Computed values

Q: What does PBEsol give for Cd₂Hg₄Se₃S₃ [P1]?
A: The cell volume per atom is 26.8 Å³/atom.

Q: What does TM give for Ba2ZrNbO6 [Fm-3m] (at 6 GPa)?
A: The cell volume per atom is 13.9 Å³/atom.

Task: estimate the HSE06 result for Ga₃NSb₂ [I4̄m2].
Answer: cell volume per atom 21.9 Å³/atom

Q: What does MACE-MPA-0 (machine-learned potential) give for HfFePt2 [P4/mmm]?
A: The cell volume per atom is 15.4 Å³/atom.

Task: estimate the PET-MAD-S 1.6 (machine-learned potential) result for V₄Ta [R3̄m].
Answer: cell volume per atom 14.6 Å³/atom

Task: estimate the r2SCAN result for Na2LiSe3 [Cm].
Answer: cell volume per atom 25.5 Å³/atom

Task: estimate the PET-OMat-S (machine-learned potential) result for Ba₅SSe₄ [Immm].
Answer: cell volume per atom 36.6 Å³/atom

Q: What does r2SCAN give for Ga₂AlPSb₂ [P3m1] (-2% biaxial strain in the (10-10) plane)?
A: The cell volume per atom is 25.4 Å³/atom.